First-principles data

Sn2Ge2Se2STe (space group Pm) was studied in PBEsol (remark: doubtful: it includes the strain energy of another functional's geometry), where its E_mix (ref. Sn2Ge2Se3Te and Sn2Ge2S3Te, both Pm) equals -0.910 meV/atom.